{"formula": "Al₅AsSb₄", "sg": "R3m", "case": "at 1 GPa", "xc": "r2SCAN", "calculated smallest direct gap [eV]": 0.839}
{"formula": "MgZn₃S₃Se", "sg": "Amm2", "case": "(001) plane strained biaxially by -3%, remaining dimensions unchanged", "xc": "HSE06", "calculated smallest direct gap [eV]": 3.306}
{"formula": "ZrAs₂O₆F₂", "sg": "P3̄m1", "case": "at 6 GPa", "xc": "TASK", "calculated smallest direct gap [eV]": 5.348}
{"formula": "Na₃VS₂Se₂", "sg": "Cmm2", "xc": "HSE06", "calculated smallest direct gap [eV]": 2.878}
{"formula": "BaAuSeF", "sg": "P4/nmm", "xc": "HSE06", "calculated smallest direct gap [eV]": 1.337}
{"formula": "Li₃AgCl₄", "sg": "I4̄2m", "xc": "HISS", "calculated smallest direct gap [eV]": 5.880}
{"formula": "W2SnS3Se3", "sg": "Cm", "xc": "HSE06+D3(BJ)", "calculated smallest direct gap [eV]": 0.921, "hole mass (harmonic mean over directions) [m_e]": 0.765}
{"formula": "Ag₂TlInI₄", "sg": "P2/m", "xc": "LDA", "calculated smallest direct gap [eV]": 1.617}